We ran r2SCAN+U on Cs$_{4}$Co$_{3}$O$_{8}$ [P$\bar{4}$] and found that its volume is 20 Å³ per atom.

When KI$_{3}$ (potassium triiodide) [R$\bar{3}$m] is calculated with GGA-PBE, the volume is 63 Å³ per atom.

We ran r2SCAN+U on Al$_{2}$VO$_{4}$(PO$_{4}$) [P222$_{1}$] and found that its volume is 16 Å³ per atom.

When trigonal RbK3Pt2C4 [P3m1, no. 156] is calculated with r2SCAN+rVV10, the volume is 24 Å³ per atom.